{"compound": "α-cristobalite SiO2(101) surface with 2.4 OSi(CH3)3 and 2.4 OH groups per nm²", "system": "O atom (in C5H5F3O2; bonded to C, and to Si of the surface; accepting an H bond from O) of reacted trifluoroacetylacetone (enol) (turned into C6H8F3O2 (with CH3 from the slab, on Si)), adsorption density 0.61 nm⁻²", "method": "HSE06 ΔSCF on r2SCAN+rVV10 geometries", "remark": "not checked against measurements; one of several forms of this termination; other products may be lower", "core-level O 1s binding-energy shift (relative to O bonded to C in gaseous Htfac) [eV]": -1.00}
{"compound": "monoclinic HfO2", "space_group": "P21/c", "system": "interstitial Rh, charge +2, spin 1/2, about Ci symmetry, nucleus: Hf with 7 O at 2.02 to 2.29 Å, 4.72 Å from the atom with the most spin, mean of 2 alike", "method": "DD-PBE0 on HSE06 geometries", "remark": "hardly checked against measurements for such a metal; the isotropic part lacks core polarization", "isotropic ¹⁷⁷Hf hyperfine coupling a [MHz]": 6.99, "axial ¹⁷⁷Hf hyperfine coupling b (A∥ = a + 2b) [MHz]": 1.28}